Relaxed structures from a DFT study of these cases:
- an N vacancy with added H near the interface of Si3N4 on the polar faces of GaN
- an N vacancy near the interface of Si3N4 on the polar faces of GaN

They can include metastable forms and reference structures, such as a clean host or a free molecule. Learned potentials proposed many of the starting structures, and made any amorphous part.

A periodic cell (Ga75H22N145Si50, charge +1, net moment 1 μB), relaxed in HSE06:
292
Lattice="11.4786 0 0 -0.4415 11.4701 0 -0.2932 -0.2245 23.9293" pbc="T T T"
H 7.265 10.292 0.01
N 10.168 1.226 0.443
N 0.038 6.622 0.54
N 9.192 4.398 0.682
N 7.003 1.961 0.814
N 3.853 2.708 0.826
N 0.773 3.558 0.832
N 6.143 4.977 0.755
N 2.171 8.852 0.836
N 10.544 9.63 0.79
N 4.322 11.078 0.758
N 1.692 0.427 0.856
N 3.062 5.771 0.884
N 8.312 7.353 0.927
N 5.272 8.073 0.896
N 7.426 10.396 1
Ga 8.746 2.496 1.251
Ga 9.236 10.966 1.317
Ga 6.541 0.265 1.443
Ga 3.387 0.894 1.438
Ga 0.41 1.675 1.36
Ga 5.7 3.17 1.404
Ga 10.96 4.867 1.412
Ga 4.76 6.256 1.412
Ga 1.787 7.025 1.367
Ga 10.141 7.835 1.35
Ga 0.845 10.178 1.391
Ga 2.592 4.074 1.46
Ga 7.854 5.557 1.455
Ga 3.922 9.334 1.486
Ga 7.005 8.611 1.558
N 0.352 1.74 3.338
N 8.797 2.505 3.272
N 10.966 4.83 3.336
N 10.103 7.844 3.315
N 9.217 10.936 3.3
N 6.532 0.192 3.398
N 3.475 0.945 3.395
N 5.652 3.26 3.366
N 2.567 3.997 3.405
N 7.874 5.548 3.378
N 4.814 6.314 3.386
N 1.687 7.087 3.354
N 3.906 9.362 3.408
N 0.81 10.121 3.366
N 7.001 8.611 3.464
Ga 7.01 1.995 3.948
Ga 1.681 0.45 3.976
Ga 10.088 1.236 3.989
Ga 3.899 2.731 4.019
Ga 0.799 3.509 3.993
Ga 9.209 4.267 3.979
Ga 6.1 5.028 4.015
Ga 3.02 5.803 3.972
Ga -0.057 6.599 4.015
Ga 8.348 7.333 4.015
Ga 2.118 8.859 4.017
Ga 10.526 9.645 3.974
Ga 7.453 10.425 4.004
Ga 4.341 11.156 4.047
Ga 5.225 8.082 4.051
N 6.997 1.989 5.926
N 9.204 4.278 5.937
N 3.006 5.806 5.945
N 10.515 9.647 5.941
N 1.676 0.459 5.957
N 10.081 1.225 5.958
N 3.89 2.744 5.974
N 0.795 3.514 5.955
N 6.104 5.033 5.961
N -0.081 6.584 5.968
N 8.331 7.345 5.962
N 5.214 8.096 5.991
N 2.115 8.875 5.971
N 7.443 10.414 5.961
N 4.331 11.161 5.994
Ga 6.546 0.212 6.586
Ga 3.433 0.967 6.61
Ga 0.369 1.734 6.615
Ga 8.75 2.495 6.577
Ga 5.661 3.243 6.581
Ga 2.564 4.024 6.59
Ga 10.966 4.791 6.591
Ga 7.871 5.553 6.559
Ga 4.768 6.298 6.587
Ga 1.697 7.085 6.59
Ga 10.09 7.879 6.598
Ga 6.99 8.625 6.569
Ga 3.879 9.374 6.599
Ga 0.795 10.154 6.612
Ga 9.204 10.914 6.603
N 8.739 2.505 8.537
N 5.646 3.239 8.539
N 7.858 5.569 8.506
N 4.761 6.287 8.54
N 1.687 7.091 8.543
N 6.974 8.629 8.523
N 3.865 9.362 8.544
N 6.527 0.2 8.553
N 3.425 0.97 8.571
N 0.37 1.735 8.595
N 2.555 4.022 8.556
N 10.97 4.8 8.556
N 10.085 7.909 8.564
N 0.791 10.154 8.597
N 9.197 10.915 8.575
Ga 9.181 4.304 9.126
Ga 6.101 5.018 9.143
Ga -0.08 6.608 9.145
Ga 8.309 7.356 9.111
Ga 5.201 8.082 9.115
Ga 10.067 1.24 9.183
Ga 6.973 1.984 9.177
Ga 3.876 2.753 9.203
Ga 0.813 3.519 9.235
Ga 2.987 5.802 9.191
Ga 2.109 8.864 9.212
Ga 7.42 10.406 9.168
Ga 4.298 11.146 9.161
Ga 1.687 0.451 9.272
Ga 10.523 9.685 9.273
N 8.312 7.379 11.047
N 10.038 1.26 11.129
N 9.168 4.352 11.064
N 6.109 4.986 11.103
N 2.962 5.808 11.144
N -0.109 6.653 11.093
N 5.199 8.044 11.054
N 7.405 10.402 11.142
N 4.253 11.095 11.102
N 6.971 1.967 11.151
N 3.868 2.761 11.164
N 0.798 3.54 11.243
N 2.108 8.838 11.18
N 1.692 0.436 11.262
N 10.518 9.74 11.365
Ga 10.93 4.869 11.65
Ga 6.945 8.599 11.65
Ga 6.449 0.162 11.699
Ga 8.744 2.573 11.699
Ga 7.829 5.622 11.7
Ga 4.759 6.249 11.689
Ga 10.036 7.907 11.706
Ga 3.898 9.286 11.725
Ga 3.47 0.969 11.85
Ga 0.327 1.721 11.845
Ga 5.638 3.215 11.765
Ga 1.644 7.062 11.817
Ga 9.092 11.028 11.843
Ga 2.579 4.054 11.919
Ga 0.913 10.123 12.002
H 3.75 1.106 13.44
H 0.171 1.521 13.387
N 6.1 -0.002 13.535
N 6.872 8.286 13.527
N 8.922 2.97 13.56
N 10.745 5.243 13.601
N 8.061 5.789 13.638
N 4.971 6.087 13.585
N 3.997 8.68 13.734
N 2.928 4.264 13.796
N 1.347 7.149 13.752
N 9.884 7.864 13.775
N 9.026 0.011 13.921
N 5.557 3.116 13.856
H -0.06 4.571 14.026
N 1.513 9.808 13.973
H 6.527 3.362 14.079
Si 9.121 4.58 14.103
H 10.098 8.806 14.115
H 4.22 9.612 14.113
Si 8.158 7.394 14.234
Si 5.404 7.605 14.173
Si 4.533 4.626 14.349
Si -0.21 6.787 14.344
H 0.424 2.672 14.442
Si 2.351 8.348 14.503
H 9.321 11.017 14.486
Si 5.58 1.316 14.569
Si 6.957 11.179 14.6
Si 8.823 1.724 14.714
N 0.528 3.424 15.127
N 7.246 1.363 15.271
Si 2.167 3.889 15.269
Si 0.911 10.619 15.28
N 1.5 0.826 15.509
N 10.691 10.609 15.741
N 3.366 2.717 15.837
N 9.199 4.341 15.764
N 4.665 0.428 15.893
N 10.092 1.832 15.905
N 5.689 7.623 15.872
N 6.649 10.128 15.882
N 4.704 4.808 16.074
N -0.373 6.794 16.059
Si 10.608 3.457 16.173
N 2.808 8.047 16.178
Si -0.112 0.802 16.3
Si 3.024 1.157 16.285
Si 7.133 8.503 16.32
H 9.081 5.128 16.39
N 1.952 5.235 16.402
Si 4.398 7.909 16.899
N 1.377 10.099 16.913
Si 5.32 10.825 16.899
H 6.422 2.025 17.031
Si 4.54 3.315 16.972
Si 9.899 7.703 17.002
Si 3.456 5.374 17.196
Si 0.51 5.72 17.189
Si -0.262 10.239 17.378
N 4.294 9.549 17.527
N 11.072 4.199 17.614
Si 2.554 9.168 17.616
N 5.7 2.322 17.692
H 6.853 6.045 17.819
N 2.618 1.35 17.928
N -0.108 0.353 18.026
N 6.89 0.089 18.139
N 9.43 6.467 18.09
N 4.078 6.679 18.088
N 7.162 8.722 18.075
N 10.516 8.93 18.079
N 3.516 3.988 18.192
H 2.136 0.593 18.384
N 0.639 6.71 18.609
H 8.718 2.144 18.764
Si 7.963 5.996 18.789
Si 7.43 10.327 18.829
Si 2.696 2.722 18.941
Si 5.942 1.255 19.124
N 9.659 2.204 19.135
Si 10.078 3.879 19.063
N 8.382 4.429 19.321
N 2.115 8.846 19.34
Si 10.386 0.69 19.444
Si 10.596 6.509 19.398
N 9.023 10.661 19.502
Si 6.536 8.105 19.673
Si 10.177 9.312 19.739
Si 4.305 6.261 19.813
N 5.011 -0.075 19.926
N 1.321 3.023 19.962
Si 1.635 7.251 19.951
N 3.836 2.287 20.119
N 10.948 4.965 20.082
N 5.455 4.89 20.159
N 7.525 6.85 20.235
N 4.929 7.915 20.232
N 6.43 2.47 20.33
N 2.601 5.849 20.274
N 9.926 7.766 20.344
N 6.68 9.731 20.262
Si 7.134 4.044 20.422
N 2.172 0.31 20.491
Si 1.15 4.647 20.617
Si 1.755 10.057 20.605
Si 4.928 3.349 20.745
N 0.016 9.881 20.722
Si 3.809 0.724 20.784
Si 4.82 9.729 20.771
N 11.021 0.932 21.143
Si 1.163 1.593 21.05
H -0.322 10.71 21.223
Si 8.709 7.357 21.473
H 0.208 8.214 21.531
N 0.729 7.338 21.556
N 3.185 9.876 21.657
Si 7.294 10.083 21.879
N 8.398 0.27 22.129
N 7.383 4.29 22.16
N 0.791 4.815 22.322
N 8.221 8.736 22.307
N 4.548 3.618 22.401
N 9.56 6.011 22.361
N 5.571 10.144 22.36
H 7.59 0.807 22.459
N 4.107 0.927 22.459
Si 9.826 1.25 22.509
N 1.702 2.293 22.533
N 10.139 3.022 22.524
H 5.512 6.106 22.55
Si -0.151 6.219 22.647
Si 8.985 4.382 22.836
Si 5.808 4.709 22.933
Si 4.094 10.818 22.938
Si 3.454 2.394 23.033
Si 0.398 3.337 23.04
H 1.93 8.627 23.746
H 10.182 9.39 23.701
H 7.968 7.283 23.848
H 5.019 7.897 23.807

A periodic cell (Ga75H22N145Si50), relaxed in HSE06:
292
Lattice="11.4786 0 0 -0.4415 11.4701 0 -0.2932 -0.2245 23.9293" pbc="T T T"
H 7.204 10.304 0.036
N 10.177 1.241 0.464
N 0.027 6.614 0.526
N 9.183 4.413 0.697
N 7.008 1.962 0.825
N 3.853 2.712 0.85
N 6.127 4.978 0.757
N 2.173 8.852 0.831
N 10.546 9.631 0.785
N 4.316 11.094 0.802
N 1.695 0.426 0.871
N 0.772 3.56 0.855
N 3.065 5.773 0.902
N 8.306 7.356 0.92
N 5.271 8.078 0.902
N 7.423 10.401 1.017
Ga 8.755 2.505 1.252
Ga 1.773 7.021 1.34
Ga 10.144 7.827 1.327
Ga 9.24 10.969 1.303
Ga 0.416 1.68 1.364
Ga 5.702 3.171 1.406
Ga 10.96 4.879 1.408
Ga 4.76 6.261 1.416
Ga 0.846 10.172 1.385
Ga 6.541 0.27 1.463
Ga 3.383 0.899 1.46
Ga 2.587 4.079 1.466
Ga 7.843 5.562 1.451
Ga 3.919 9.333 1.491
Ga 7.007 8.612 1.557
N 0.363 1.729 3.343
N 8.805 2.494 3.274
N 10.972 4.821 3.337
N 1.693 7.081 3.343
N 10.108 7.834 3.303
N 9.225 10.925 3.292
N 6.54 0.184 3.412
N 3.482 0.936 3.411
N 5.661 3.251 3.37
N 2.576 3.989 3.41
N 7.877 5.54 3.376
N 4.823 6.309 3.389
N 3.914 9.353 3.413
N 0.819 10.109 3.363
N 7.009 8.602 3.464
Ga 7.02 1.986 3.946
Ga 1.688 0.435 3.976
Ga 10.099 1.22 3.979
Ga 3.906 2.722 4.019
Ga 0.807 3.498 3.986
Ga 9.217 4.258 3.968
Ga 6.107 5.019 4.012
Ga 3.026 5.798 3.959
Ga -0.047 6.591 4.001
Ga 8.358 7.323 4.005
Ga 5.235 8.075 4.05
Ga 2.125 8.847 4.012
Ga 10.534 9.631 3.961
Ga 7.465 10.415 4
Ga 4.349 11.144 4.053
N 10.1 1.196 5.946
N 7.01 1.963 5.921
N 0.816 3.488 5.945
N 9.219 4.254 5.927
N 3.024 5.788 5.933
N 10.533 9.626 5.928
N 1.694 0.433 5.955
N 3.905 2.72 5.97
N 6.117 5.013 5.957
N -0.06 6.566 5.953
N 8.347 7.325 5.953
N 5.231 8.081 5.987
N 2.135 8.856 5.966
N 7.46 10.393 5.956
N 4.347 11.138 6
Ga 7.887 5.532 6.543
Ga 6.564 0.186 6.586
Ga 3.449 0.944 6.61
Ga 0.386 1.707 6.601
Ga 8.768 2.462 6.556
Ga 5.675 3.218 6.568
Ga 2.584 4.006 6.577
Ga 10.99 4.769 6.563
Ga 4.782 6.284 6.576
Ga 1.719 7.066 6.578
Ga 10.109 7.858 6.583
Ga 7.006 8.606 6.564
Ga 3.897 9.351 6.604
Ga 0.813 10.129 6.607
Ga 9.221 10.886 6.598
N 8.763 2.448 8.508
N 5.666 3.2 8.519
N 2.59 3.996 8.538
N 11.008 4.764 8.517
N 7.881 5.533 8.489
N 4.785 6.272 8.526
N 1.725 7.066 8.527
N 10.113 7.877 8.539
N 6.997 8.601 8.516
N 3.895 9.331 8.549
N 6.551 0.162 8.555
N 3.447 0.937 8.57
N 0.394 1.694 8.577
N 0.818 10.118 8.586
N 9.217 10.87 8.566
Ga 9.22 4.248 9.055
Ga 6.108 4.985 9.104
Ga -0.045 6.575 9.108
Ga 8.338 7.329 9.086
Ga 5.235 8.056 9.13
Ga 10.096 1.188 9.17
Ga 6.993 1.949 9.16
Ga 3.898 2.721 9.198
Ga 0.85 3.478 9.201
Ga 3.018 5.774 9.184
Ga 2.138 8.836 9.216
Ga 7.445 10.369 9.181
Ga 4.321 11.114 9.166
Ga 1.709 0.41 9.27
Ga 10.551 9.647 9.272
N 9.225 4.255 10.972
N 6.109 4.943 11.049
N -0.05 6.603 11.035
N 8.347 7.332 11.014
N 10.076 1.184 11.115
N 6.991 1.932 11.131
N 3.016 5.776 11.134
N 5.252 8.019 11.078
N 4.28 11.063 11.105
N 3.892 2.724 11.156
N 0.851 3.484 11.191
N 2.151 8.81 11.181
N 7.427 10.357 11.168
N 1.716 0.387 11.253
N 10.556 9.695 11.328
Ga 7.872 5.516 11.529
Ga 8.78 2.496 11.647
Ga 10.98 4.811 11.558
Ga 6.471 0.136 11.707
Ga 5.659 3.186 11.749
Ga 4.807 6.224 11.704
Ga 10.1 7.853 11.7
Ga 7.001 8.545 11.685
Ga 3.485 0.933 11.849
Ga 0.362 1.68 11.83
Ga 1.69 7.026 11.795
Ga 3.937 9.257 11.75
Ga 2.609 4.024 11.91
Ga 9.132 10.955 11.858
Ga 0.933 10.076 12.023
H 3.718 1.1 13.435
H 0.229 1.526 13.376
N 8.059 5.554 13.417
N 6.082 0.027 13.536
N 9.001 2.842 13.504
N 10.825 5.1 13.478
N 5.024 6.081 13.606
N 9.952 7.677 13.625
N 7.018 8.157 13.601
N 1.406 7.115 13.718
N 5.556 3.126 13.844
N 2.93 4.281 13.794
N 4.069 8.664 13.756
H 0.004 4.441 13.921
Si 9.194 4.453 13.948
Si 8.363 7.146 13.894
N 9.006 -0.052 13.975
N 1.523 9.789 13.991
H 6.522 3.381 14.068
H 4.27 9.596 14.145
Si -0.189 6.722 14.191
Si 5.497 7.576 14.23
Si 4.539 4.631 14.351
H 0.483 2.622 14.525
Si 2.377 8.328 14.498
H 9.277 10.906 14.54
Si 5.574 1.35 14.576
Si 6.914 11.218 14.628
Si 8.849 1.664 14.706
N 0.558 3.396 15.188
N 7.249 1.412 15.252
Si 2.183 3.919 15.285
Si 0.86 10.575 15.301
N 1.486 0.793 15.517
H 8.435 6.759 15.487
N 9.239 4.443 15.656
N 3.365 2.746 15.835
N 10.643 10.632 15.781
N 4.628 0.488 15.895
N 10.075 1.857 15.926
N -0.395 6.517 15.894
N 5.758 7.678 15.936
H 8.371 8.59 15.933
N 6.464 10.257 15.922
N 4.724 4.83 16.071
Si 10.598 3.477 16.165
N 2.819 8.038 16.174
Si -0.124 0.81 16.329
Si 2.999 1.183 16.264
Si 9.529 5.983 16.332
N 1.998 5.241 16.439
Si 7.021 8.755 16.474
Si 4.393 7.954 16.916
N 1.295 10.025 16.921
Si 4.562 3.335 16.956
Si 5.212 10.92 16.966
H 6.47 2.069 17.088
Si 3.498 5.391 17.227
Si 0.547 5.721 17.176
Si -0.332 10.237 17.411
N 4.215 9.589 17.55
N 10.968 4.328 17.578
N 5.72 2.38 17.702
Si 2.488 9.149 17.664
N 2.616 1.343 17.913
H 6.716 6.029 17.942
N 9.194 6.601 17.852
N -0.131 0.387 18.047
N 4.096 6.715 18.103
N 6.795 0.163 18.206
N 3.561 3.99 18.201
N 7.067 8.861 18.178
H 2.072 0.613 18.347
N 10.494 9.09 18.334
N 0.546 6.827 18.484
H 8.784 2.267 18.64
Si 10.428 7.441 18.709
Si 7.897 6.038 18.827
Si 2.78 2.695 18.937
Si 7.356 10.449 18.938
N 9.677 2.327 19.116
Si 5.824 1.341 19.195
Si 10.121 4.024 19.158
Si 10.362 0.819 19.448
N 8.393 4.516 19.371
N 2.019 8.857 19.403
N 8.945 10.843 19.606
Si 6.514 8.179 19.726
Si 4.257 6.317 19.841
N 5.002 -0.133 19.999
N 4.045 2.182 19.986
N 1.507 2.998 20.028
Si 1.476 7.238 19.953
Si 10.111 9.539 19.958
N -0.403 4.922 20.131
N 5.424 4.934 20.205
N 2.538 5.888 20.213
N 7.509 6.914 20.252
N 9.863 7.885 20.261
N 4.905 7.958 20.279
N 6.471 2.521 20.377
N 6.672 9.778 20.365
N 2.169 0.311 20.515
Si 7.149 4.088 20.454
Si 1.154 4.627 20.623
Si 1.72 10.052 20.699
Si 3.807 0.684 20.817
Si 4.949 3.368 20.757
Si 4.806 9.734 20.851
N -0.021 9.943 21
N 11.012 1.026 21.144
Si 1.179 1.609 21.069
Si 8.744 7.379 21.442
H -0.264 10.797 21.496
N 0.691 7.371 21.583
H 0.187 8.257 21.613
N 3.162 9.877 21.743
Si 7.306 10.107 21.951
N 8.391 0.297 22.211
N 7.364 4.339 22.194
N 9.553 6.027 22.348
N 8.279 8.766 22.318
N 4.503 3.623 22.398
N 0.862 4.824 22.371
N 4.094 0.941 22.485
Si 9.823 1.296 22.523
N 5.565 10.14 22.451
H 7.601 0.818 22.605
N 1.688 2.276 22.58
N 10.128 3.057 22.57
H 5.449 6.126 22.58
Si -0.158 6.198 22.582
Si 8.976 4.416 22.847
Si 5.773 4.729 22.932
Si 4.081 10.83 22.986
Si 3.43 2.397 23.062
Si 0.403 3.362 23.059
H 1.937 8.632 23.74
H 10.186 9.387 23.695
H 7.968 7.281 23.839
H 5.015 7.907 23.814

A periodic cell (Ga75H21N146Si50), relaxed in r2SCAN:
292
Lattice="11.4786 0 0 -0.4415 11.4701 0 -0.2932 -0.2245 23.9293" pbc="T T T"
H 7.232 10.303 0.027
N 10.187 1.238 0.462
N 0.049 6.612 0.534
N 9.199 4.411 0.702
N 1.706 0.424 0.846
N 7.019 1.964 0.802
N 3.87 2.709 0.842
N 6.14 4.976 0.753
N 2.186 8.851 0.822
N 10.557 9.629 0.777
N 4.335 11.093 0.793
N 0.788 3.554 0.861
N 3.08 5.771 0.881
N 8.315 7.352 0.919
N 5.282 8.077 0.889
N 7.434 10.403 1.012
Ga 8.764 2.505 1.251
Ga 1.791 7.02 1.342
Ga 10.157 7.825 1.321
Ga 9.252 10.968 1.3
Ga 0.426 1.675 1.364
Ga 5.715 3.169 1.403
Ga 10.975 4.877 1.414
Ga 4.772 6.26 1.408
Ga 0.857 10.172 1.373
Ga 6.554 0.275 1.456
Ga 3.393 0.896 1.451
Ga 2.603 4.079 1.461
Ga 7.854 5.558 1.452
Ga 7.016 8.614 1.55
Ga 3.93 9.334 1.482
N 0.369 1.732 3.34
N 8.808 2.499 3.271
N 10.979 4.825 3.34
N 1.7 7.085 3.34
N 10.114 7.839 3.296
N 9.23 10.931 3.288
N 6.544 0.192 3.405
N 3.484 0.941 3.402
N 5.666 3.255 3.365
N 2.583 3.994 3.406
N 7.881 5.545 3.376
N 4.828 6.314 3.381
N 3.918 9.359 3.404
N 0.824 10.115 3.353
N 7.012 8.608 3.456
Ga 7.024 1.992 3.948
Ga 1.692 0.44 3.976
Ga 10.103 1.228 3.978
Ga 3.911 2.727 4.016
Ga 0.813 3.502 3.986
Ga 9.222 4.264 3.969
Ga 6.11 5.024 4.009
Ga 3.031 5.803 3.96
Ga -0.043 6.598 3.999
Ga 8.361 7.33 4
Ga 5.237 8.08 4.043
Ga 2.128 8.854 4.005
Ga 10.539 9.638 3.956
Ga 7.469 10.422 3.994
Ga 4.353 11.151 4.045
N 10.097 1.212 5.945
N 7.009 1.977 5.92
N 0.812 3.5 5.945
N 9.216 4.265 5.925
N 3.019 5.799 5.931
N 8.343 7.337 5.946
N 10.53 9.639 5.922
N 1.69 0.447 5.953
N 3.902 2.732 5.968
N 6.114 5.023 5.953
N -0.065 6.577 5.95
N 5.225 8.091 5.98
N 2.129 8.869 5.958
N 7.457 10.407 5.95
N 4.343 11.152 5.991
Ga 7.884 5.544 6.541
Ga 6.56 0.2 6.581
Ga 3.445 0.957 6.608
Ga 0.381 1.721 6.607
Ga 8.765 2.478 6.561
Ga 5.673 3.23 6.57
Ga 2.579 4.017 6.578
Ga 10.984 4.782 6.567
Ga 4.779 6.293 6.572
Ga 1.713 7.079 6.575
Ga 10.104 7.871 6.578
Ga 7.002 8.618 6.556
Ga 3.89 9.365 6.595
Ga 0.807 10.143 6.605
Ga 9.219 10.902 6.594
N 6.54 0.183 8.546
N 8.752 2.472 8.513
N 5.658 3.216 8.522
N 2.576 4.01 8.539
N 10.993 4.782 8.522
N 7.872 5.551 8.484
N 4.772 6.282 8.52
N 1.71 7.084 8.522
N 10.101 7.898 8.532
N 6.984 8.619 8.505
N 3.877 9.352 8.537
N 3.435 0.956 8.567
N 0.383 1.715 8.585
N 0.805 10.142 8.583
N 9.211 10.898 8.56
Ga 9.204 4.272 9.074
Ga 6.104 5.002 9.106
Ga -0.062 6.596 9.111
Ga 8.326 7.348 9.082
Ga 5.215 8.073 9.108
Ga 10.082 1.215 9.181
Ga 6.987 1.966 9.168
Ga 3.888 2.739 9.198
Ga 0.834 3.5 9.212
Ga 3.001 5.791 9.178
Ga 2.12 8.855 9.209
Ga 7.438 10.391 9.162
Ga 4.31 11.134 9.157
Ga 1.698 0.432 9.275
Ga 10.538 9.669 9.269
N 9.197 4.291 10.993
N -0.078 6.632 11.036
N 8.323 7.362 11.005
N 5.209 8.037 11.047
N 10.056 1.227 11.129
N 6.983 1.945 11.142
N 6.099 4.962 11.052
N 2.986 5.794 11.127
N 7.423 10.385 11.135
N 4.266 11.086 11.097
N 3.879 2.744 11.157
N 0.826 3.513 11.207
N 2.118 8.835 11.172
N 1.704 0.417 11.267
N 10.538 9.725 11.317
Ga 10.954 4.845 11.582
Ga 7.851 5.562 11.568
Ga 6.96 8.582 11.636
Ga 6.467 0.139 11.697
Ga 8.761 2.539 11.685
Ga 5.651 3.2 11.75
Ga 4.781 6.238 11.676
Ga 10.07 7.885 11.707
Ga 3.904 9.28 11.727
Ga 3.48 0.955 11.847
Ga 0.343 1.709 11.845
Ga 1.662 7.048 11.792
Ga 2.59 4.043 11.91
Ga 9.119 10.985 11.854
Ga 0.904 10.101 12.024
H 3.798 1.1 13.434
H 0.195 1.553 13.384
N 6.109 -0.053 13.53
N 10.777 5.166 13.495
N 8.021 5.66 13.459
N 6.92 8.253 13.529
N 8.931 2.922 13.56
N 4.985 6.099 13.579
N 9.908 7.756 13.634
N 1.369 7.137 13.712
N 3.992 8.696 13.73
N 5.572 3.112 13.829
N 2.938 4.262 13.787
N 9.043 -0.026 13.938
H -0.034 4.511 13.94
Si 8.284 7.287 13.925
H 6.545 3.356 14.049
Si 9.143 4.548 14.006
N 1.468 9.817 13.996
H 4.21 9.631 14.112
Si -0.233 6.787 14.207
Si 5.413 7.624 14.161
Si 4.551 4.628 14.33
Si 5.577 1.284 14.548
H 0.421 2.677 14.481
Si 2.317 8.355 14.498
H 9.328 10.944 14.499
Si 6.967 11.148 14.604
Si 8.831 1.685 14.714
N 0.528 3.44 15.155
N 7.245 1.339 15.253
Si 2.173 3.897 15.269
Si 0.816 10.605 15.309
N 1.457 0.821 15.515
N 9.24 4.602 15.719
N 8.134 7.215 15.729
N 3.37 2.71 15.823
H 7.384 6.506 15.807
N 10.603 10.656 15.818
N 4.655 0.417 15.878
N 10.048 1.914 15.94
N -0.391 6.608 15.931
N 5.611 7.674 15.88
N 6.648 10.124 15.913
N 4.758 4.802 16.054
Si 10.581 3.549 16.173
N 2.74 8.063 16.181
Si 3.001 1.148 16.257
Si -0.153 0.85 16.353
N 2.015 5.238 16.412
Si 9.49 6.2 16.381
Si 6.988 8.535 16.462
Si 4.583 3.301 16.933
Si 4.303 7.934 16.901
N 1.292 10.081 16.934
Si 5.28 10.844 16.936
H 6.487 2.026 17.052
Si 3.514 5.357 17.208
Si 0.57 5.73 17.18
Si -0.335 10.259 17.441
N 4.23 9.567 17.544
N 11.061 4.285 17.607
N 5.747 2.343 17.678
Si 2.47 9.185 17.673
N 2.641 1.309 17.912
H 6.828 6.036 17.964
N 9.329 6.544 18.005
N -0.129 0.411 18.066
N 4.093 6.686 18.087
N 7.144 8.77 18.143
N 6.838 0.104 18.169
N 3.578 3.96 18.177
H 2.106 0.579 18.354
N 10.564 9.087 18.389
N 0.627 6.82 18.511
H 8.805 2.277 18.645
Si 10.523 7.434 18.801
Si 2.79 2.675 18.924
Si 7.982 6.018 18.896
Si 7.411 10.398 18.901
N 9.689 2.323 19.141
Si 5.863 1.3 19.167
Si 10.171 4.015 19.162
N 8.431 4.479 19.399
N 2.05 8.87 19.419
Si 10.371 0.82 19.466
N 8.973 10.825 19.613
Si 6.553 8.134 19.733
Si 4.29 6.281 19.829
N 5.025 -0.153 19.977
N 4.061 2.174 19.972
N 1.525 2.984 20.025
Si 1.551 7.231 19.976
Si 10.154 9.543 20.009
N -0.375 4.923 20.154
N 5.462 4.905 20.171
N 2.591 5.866 20.241
N 7.553 6.897 20.301
N 4.937 7.927 20.26
N 9.918 7.896 20.33
N 6.708 9.746 20.33
N 6.498 2.474 20.366
N 2.197 0.303 20.518
Si 7.192 4.03 20.459
Si 1.183 4.614 20.633
Si 4.975 3.35 20.738
Si 1.748 10.05 20.722
Si 3.838 0.682 20.799
Si 4.829 9.711 20.833
N 11.031 1.019 21.15
Si 1.2 1.597 21.07
N 0.015 9.939 21.063
Si 8.782 7.382 21.484
N 0.753 7.361 21.607
H 0.258 8.254 21.649
H -0.218 10.783 21.579
N 3.192 9.853 21.749
Si 7.326 10.109 21.933
N 8.402 0.304 22.19
N 7.387 4.308 22.197
N 8.301 8.78 22.335
N 4.528 3.615 22.381
N 0.896 4.813 22.383
N 9.583 6.021 22.366
N 5.593 10.134 22.427
N 4.128 0.933 22.47
Si 9.837 1.296 22.521
H 7.608 0.824 22.585
N 1.71 2.264 22.581
N 10.15 3.055 22.57
H 5.488 6.115 22.562
Si -0.118 6.192 22.596
Si 8.999 4.408 22.852
Si 5.796 4.718 22.929
Si 4.109 10.822 22.978
Si 3.455 2.39 23.053
Si 0.428 3.352 23.064
H 1.949 8.622 23.728
H 10.191 9.387 23.684
H 7.967 7.273 23.837
H 5.025 7.905 23.799
